Computed values

Rb4ZnCdGeSn [Cm], Cm order with 67% unlike pairs by HSE06 hybrid DFT (remark: doubtful: it includes the strain energy of another functional's geometry) → energy relative to the Cm ordering with 100% unlike pairs 0.814 meV per atom
triclinic Si4CSn2Ge [P1] by LAK (remark: doubtful: it includes the strain energy of another functional's geometry) → energy relative to the Cm ordering with 100% unlike pairs -51.97 meV per atom
monoclinic Ag2ZnSnS3Te [Cm], Cm ordered phase, 50% dissimilar pairs by r2SCAN meta-GGA → energy relative to the Cm ordering with 100% unlike pairs 39.51 meV per atom